| Formula | Case | Theory | Remark | F–Hf bond length [Å] |
|---|---|---|---|---|
| fluorinated monoclinic HfO$_{2}$(-111) surface (18.3 F/nm²) | surface F atom (bonded to Hf; 0.5 Å below the adsorbate-free surface's top heavy atom) beside intact adsorbed H2O2, coverage 0.76 per nm² | r²SCAN+rVV10 | the surface is metastable, as it has a lower form; a bond of the surface opens | 1.91 |